monoclinic (P21/c) Hf0.5Zr0.5O2 with Mg on 6.25% of the cation sites and compensating vacancies on 3.12% of the O sites, clamped to the polar phase's (001) plane at +2% biaxial strain, in its own lowest orientation, one quasi-random Hf15Zr15Mg2O62 cell by DFT-LDA (remark: not checked against measurements) → relative energy (polar Pca2_1 film = 0) -76.0 meV per formula unit
HfO2 in the antipolar Pbca structure with a cation-site Ce doping level of 12.5%, clamped to the polar phase's (111) plane at +2% biaxial strain, in its own lowest orientation, one quasi-random Hf28Ce4O64 cell by r2SCAN+rVV10 (remark: not checked against measurements) → relative energy (polar Pca2_1 film = 0) 1.4 meV per formula unit
t-HfO2:La (P42/nmc) with 6.25% La on the cation sublattice and 1.56% charge-compensating V_O on the O sublattice, clamped to the polar phase's (111) plane at -2% biaxial strain, in its own lowest orientation, one quasi-random Hf30La2O63 cell by HSE06 on r2SCAN+rVV10 geometries (remark: the same calculation in r2SCAN+rVV10 missed its lab check; the tetragonal cell is distorted, and is tetragonal only on average) → relative energy (polar Pca2_1 film = 0) 2.3 meV per formula unit
substoichiometric polar Pca2_1 Hf0.5Zr0.5O2 with uncompensated oxygen vacancies occupying 3.12% of the O sublattice, clamped to the polar phase's (111) plane at 0% biaxial strain, in its own lowest orientation, one quasi-random Hf16Zr16O62 cell by r2SCAN meta-GGA (remark: not checked against measurements) → relative energy (polar Pca2_1 film = 0) 0.0 meV per formula unit
t-HfO2:Y (P42/nmc) with 6.25% Y on the cation sublattice and 1.56% charge-compensating V_O on the O sublattice, clamped to the polar phase's (111) plane at -3% biaxial strain, in its own lowest orientation, one quasi-random Hf30Y2O63 cell by DFT (PBEsol) (remark: the same calculation in r2SCAN+rVV10 missed its lab check; the tetragonal cell is distorted, and is tetragonal only on average) → relative energy (polar Pca2_1 film = 0) -30.0 meV per formula unit
monoclinic Hf0.5Zr0.5O2, space group P21/c, doped with barium (3.12% of cation sites) and containing 1.56% compensating oxygen vacancies, clamped to the polar phase's (001) plane at +2% biaxial strain, in its own lowest orientation, one quasi-random Zr16Hf15BaO63 cell by r2SCAN+rVV10 (remark: not checked against measurements) → relative energy (polar Pca2_1 film = 0) -47.8 meV per formula unit
t-Hf0.5Zr0.5O2:Ba (P42/nmc) with 6.25% Ba on the cation sublattice and 3.12% charge-compensating V_O on the O sublattice, clamped to the polar phase's (001) plane at -2% biaxial strain, in its own lowest orientation, one quasi-random Hf15Zr15Ba2O62 cell by r2SCAN meta-GGA (remark: the same calculation in r2SCAN+rVV10 missed its lab check; the tetragonal cell is distorted, and is tetragonal only on average) → relative energy (polar Pca2_1 film = 0) 2.5 meV per formula unit
polar orthorhombic (Pca21) Hf0.5Zr0.5O2 with Be on 3.12% of the cation sites and compensating vacancies on 1.56% of the O sites, clamped to the polar phase's (111) plane at 0% biaxial strain, in its own lowest orientation, one quasi-random Zr16Hf15BeO63 cell by DFT-LDA (remark: not checked against measurements) → relative energy (polar Pca2_1 film = 0) 0.0 meV per formula unit
t-HfO2:Gd (P42/nmc) with 6.25% Gd on the cation sublattice and 1.56% charge-compensating V_O on the O sublattice, clamped to the polar phase's (111) plane at -1% biaxial strain, in its own lowest orientation, one quasi-random Hf30Gd2O63 cell by r2SCAN meta-GGA (remark: the same calculation in r2SCAN+rVV10 missed its lab check; the tetragonal cell is distorted, and is tetragonal only on average) → relative energy (polar Pca2_1 film = 0) 31.3 meV per formula unit
substoichiometric polar Pca2_1 Hf0.5Zr0.5O2 with uncompensated oxygen vacancies occupying 1.56% of the O sublattice, clamped to the polar phase's (111) plane at -2% biaxial strain, in its own lowest orientation, one quasi-random Hf16Zr16O63 cell by HSE06 on r2SCAN+rVV10 geometries (remark: not checked against measurements) → relative energy (polar Pca2_1 film = 0) -0.4 meV per formula unit
polar Pca2₁ phase of HfO2 with 6.25 cat.% Er and compensating vacancies on 1.56% of O sites, clamped to the polar phase's (001) plane at -2% biaxial strain, in its own lowest orientation, one quasi-random Hf30Er2O63 cell by DFT (PBEsol) (remark: not checked against measurements) → relative energy (polar Pca2_1 film = 0) -23.8 meV per formula unit
polar orthorhombic (Pca21) Hf0.5Zr0.5O2 with Sr on 3.12% of the cation sites and compensating vacancies on 1.56% of the O sites, clamped to the polar phase's (111) plane at +2% biaxial strain, in its own lowest orientation, one quasi-random Zr16Hf15SrO63 cell by DFT-LDA (remark: not checked against measurements) → relative energy (polar Pca2_1 film = 0) 0.0 meV per formula unit